crystal, symmetry, case, theory, remark, result, measured
rhombohedral MgCd₅S₂Se₄, R3, -, PBE0, -, theoretical widest gap near the Fermi level 2.680 eV; theoretical gap between filled and empty levels 2.680 eV, -
tetragonal InGaAs₂, P-4m2, "neutral In on the Ga site, 32-atom cell", M08-HX, -, theoretical widest gap near the Fermi level 3.214 eV; theoretical gap between filled and empty levels 3.214 eV, "Ga0.5In0.5As (alloy, F-43m): band gap 0.72 eV (polycrystal, 300 K, direct, n = 5e16 to 2.5e18 cm-3, photoconductivity)"
Cs2AcLaS4, P2/m, "neutral La-on-Ac antisite, 32-atom cell", hybrid DFT (HSE06), -, theoretical widest gap near the Fermi level 3.461 eV; theoretical gap between filled and empty levels 3.461 eV, -
monoclinic Cd₂InAl₃O₈, Cm, "substitutional Au impurity at the Cd site (site 2 of 2), 1 in 4", DFT-LDA, doubtful, theoretical widest gap near the Fermi level 0.960 eV, -